Calculated properties

DFT (PBEsol) run on monoclinic CdHgSeTe in Pm, ε_[001] = -0.8%, uniaxial finished: total energy per atom referenced to zero strain = 0.227 meV atom⁻¹, uniaxial stress σ (positive in tension) = -0.294 GPa
DFT (r2SCAN) run on CaMgS2 in P4/mmm, +1.2% biaxial strain in the (001) plane finished: total energy per atom referenced to zero strain = 2.730 meV atom⁻¹, mean in-plane stress σ_∥ (positive = tensile) = 1.789 GPa